First-principles data

| Crystal | Space group | Case | lab value | Method | Remark | Result |
|---|---|---|---|---|---|---|
| orthorhombic Sn₂ScGe | Cmcm, no. 63 | - | - | LAK | - | density of states within about 0.4 eV of the Fermi level 0.344 states/eV per atom |
| orthorhombic AlNiW | Cmmm, no. 65 | - | - | HISS+SOC | - | density of states within about 0.2 eV of the Fermi level 0.347 states/eV per atom |
| monoclinic BiSbSSe₂ | P2/m, no. 10 | - | - | HSE06+D3(BJ) | - | volume 25.5 Å³ per atom |
| orthorhombic MoW₂ | Cmcm, no. 63 | (010) facet, t_film = 13.3 Å | - | DFT-PBEsol | - | work function 4.79 eV |
| rhombohedral Pb₂O₃ | R3̄, no. 148 | - | - | DFT-PBEsol | - | lattice constant a 5.766 Å; lattice constant c 17.43 Å |
| monoclinic Nb₂Sn₂PtS₁₀ | Cm, no. 8 | 2D form, layer number N = 1 | - | r2SCAN+rVV10 | - | electron affinity 5.76 eV |
| tetragonal Ga₄GeSb₂Te | I4̄2m, no. 121 | substitutional Cd impurity at the Ga site, 1/16 substitution | - | DFT (r2SCAN) | - | substitution energy 0.70 eV |
| cubic CdO | Pm3̄n, no. 223 | (111) facet, t_film = 5.4 Å | CdO (Fm-3m): mean surface energy 0.5 J/m² (rough surface enthalpy from heat of dissolution of powder, heat of solution calorimetry) | N12 | - | surface energy 0.56 J/m² |
| Sc2TeS | P63/mmc | (11-20) surface, 3.8 Å film | - | HISS | doubtful: it includes the strain energy of another functional's geometry | surface energy 0.63 J/m² |
| tetragonal Sn₄AgMg₅ | P4/mmm, no. 123 | - | - | PET-OMAD-S (machine-learned potential) | - | bulk modulus 50 GPa |
| orthorhombic ordered ScHf₁.₅Zr₀.₅Al₃ | Imm2, no. 44 | - | - | hybrid DFT (HSE06) | doubtful: it includes the strain energy of another functional's geometry | energy of formation -0.42 eV per atom |
| Co2NiPd5 | P2/m | - | - | DFT-PBEsol | - | theoretical band gap 0.00 eV |
| tetragonal Ir₄In₂CaGe₄ | I4̄2m, no. 121 | (001) facet, t_film = 13.1 Å | - | vdW-DF3-opt1 | doubtful: it includes the strain energy of another functional's geometry | surface energy 1.79 J/m² |
| tetragonal Gd₂O₂Te | I4/mmm, no. 139 | (101) facet, t_film = 11.2 Å | - | DFT-PBEsol | - | net moment 2.80 μB per atom |
| tetragonal SnMoTi | I4/mmm, no. 139 | neutral Mo-on-Ti antisite defect, 30 atoms per supercell, pure elements as reference | - | DFT (r2SCAN) | - | defect formation energy 0.86 eV |
| trigonal ordered Ga₀.₂₅Al₀.₇₅P₀.₇₅As₀.₂₅ | P3m1, no. 156 | (112̄0) facet, t_film = 9.7 Å | - | PET-MAD-S 1.6 (machine-learned potential) | - | surface energy 0.83 J/m² |
| BeO | P63/m | (0001) surface, 4.1 Å film | BeO (P63mc): electron affinity 1.5 eV | DFT-PBEsol | - | electron affinity 1.80 eV |
| monoclinic SnWS₄ | C2/m, no. 12 | - | - | r2SCAN+D3(BJ) | - | density of states within about 0.4 eV of the Fermi level 0.309 states/eV per atom |
| monoclinic PbSiCSn | C2, no. 5 | - | - | hybrid DFT (HSE06) | - | theoretical band gap 0.00 eV |
| orthorhombic Ba₂SiO₄ | Pnma, no. 62 | substitutional Cr impurity at the Si site, 1/4 substitution | - | hybrid DFT (HSE06) | - | theoretical widest gap near the Fermi level 3.710 eV; theoretical gap between filled and empty levels 3.710 eV; net spin moment of the cell 2 μB; largest spin moment on one atom 1.589 μB |
| tetragonal BiAu₄Pd₃ | I4/mmm, no. 139 | - | - | DFT-PBEsol | - | density of states within about 0.4 eV of the Fermi level 0.464 states/eV per atom |
| tetragonal ordered Ba₀.₅Sr₀.₅MgBi₂ | I4mm, no. 107 | - | - | DFT-PBEsol | without LO-TO splitting | top optical phonon 251 cm⁻¹ |
| MgV2O6 | C2/m | P substituting for O (5-fold site), 1 in 36 | - | hybrid DFT (HSE06) | - | theoretical gap between filled and empty levels 1.984 eV; net spin moment of the cell 1 μB; largest spin moment on one atom 0.748 μB |
| trigonal Ni₃IrSe₈ | P3̄m1, no. 164 | 2D form, 3L | - | vdW-DF-cx | - | work function 5.25 eV |